## platinum palladium silicide Pt2PdSi (Fmmm), cell parameters taken from Pt2PdAl
LDA results
N(E) within ~0.2 eV of EF: 0.261 states/eV per atom

## intermetallic TiNbVW (F-43m), at 1.5 gigapascals
HSE06 results
N(E) within ~0.2 eV of EF: 1.282 states/eV per atom
mean Fermi velocity ⟨vF⟩: 4.653 10⁵ m/s

## intermetallic LaGaAl (P-6m2)
PBEsol results
N(E) within ~0.2 eV of EF: 0.646 states/eV per atom
mean Fermi velocity ⟨vF⟩: 4.063 10⁵ m/s
polycrystalline shear modulus in the Voigt-Reuss-Hill approximation: 51.41 GPa
polycrystalline Young's modulus (Hill): 123.4 GPa
second-order elastic constant C11: 155.6 GPa
second-order elastic constant C12: 39.21 GPa

## Eu2Ag2Al (Immm)
HSE06 results
N(E) within ~0.2 eV of EF: 0.465 states/eV per atom
spin polarisation of the electronic states near the Fermi level: -6.17 %
largest local spin magnetic moment μ_spin: 7.021 μB

## intermetallic CoIr5 (P4/mmm)
LDA results
N(E) within ~0.2 eV of EF: 1.079 states/eV per atom
spin polarisation of the electronic states near the Fermi level: -7.49 %
largest local spin magnetic moment μ_spin: 1.154 μB

## intermetallic SrMgZn5 (I-4m2)
r²SCAN results
N(E) within ~0.2 eV of EF: 0.256 states/eV per atom

## intermetallic MoPt2Au (P4/mmm), cell parameters taken from MoPt2Cu
LDA results
N(E) within ~0.2 eV of EF: 0.485 states/eV per atom
mean Fermi velocity ⟨vF⟩: 5.581 10⁵ m/s

## ordered Be2Zr0.5Ti0.5 (Immm)
r²SCAN results
N(E) within ~0.2 eV of EF: 0.503 states/eV per atom

## SrGa4 (I4/mmm)
r2SCAN+rVV10 results
N(E) within ~0.2 eV of EF: 0.183 states/eV per atom

## VSn (R-3m), on the lattice of SiSn
LDA+SOC results
N(E) within ~0.2 eV of EF: 1.584 states/eV per atom
largest local spin magnetic moment μ_spin: 2.370 μB
magnitude of the largest atomic orbital magnetic moment: 0.110 μB

## intermetallic LaCo2Al (R-3m), cell parameters taken from LaPd2Al
r²SCAN results
N(E) within ~0.2 eV of EF: 0.633 states/eV per atom
mean Fermi velocity ⟨vF⟩: 3.524 10⁵ m/s
spin polarisation of the electronic states near the Fermi level: -12.81 %
largest local spin magnetic moment μ_spin: 1.695 μB

## WC-type RuB, under biaxial strain of +2% in the (10-10) plane
optB88-vdW results
N(E) within ~0.2 eV of EF: 0.300 states/eV per atom
mean Fermi velocity ⟨vF⟩: 6.198 10⁵ m/s
ΔE vs. the undeformed cell: 15.88 meV/atom
average in-plane stress (tensile positive): 11.97 GPa

## titanium platinum selenide TiPt2Se6 (P-3m1), at 2 gigapascals
r2SCAN+D3(BJ) results
N(E) within ~0.2 eV of EF: 0.222 states/eV per atom

## intermetallic ZnMg2 (I4/mcm)
r²SCAN results
N(E) within ~0.2 eV of EF: 0.337 states/eV per atom

## intermetallic MgPtCuIn (F-43m)
LDA results
N(E) within ~0.2 eV of EF: 0.286 states/eV per atom
mean Fermi velocity ⟨vF⟩: 11.45 10⁵ m/s

## ordered HgGe0.5Si0.5Bi2 (I-4)
HSE06 results
N(E) within ~0.2 eV of EF: 0.076 states/eV per atom